Calculated properties

When Sr on the Hf site in monoclinic HfO2 (P2_1/c) (μ_tot(q = +2) = 2 μB, μ_tot(q = +1) = 1 μB, q = +2 in a metastable atomic configuration) is calculated with DD-r2SCAN + one-dimensional multiphonon theory with HSE06 coupling (remark: the host also self-traps holes; from an extrapolated curve; such values missed their lab check badly, and real capture can be far faster), the direct multiphonon capture cross-section at 300 K (hole capture at charge +1) is 4.2e-17 cm².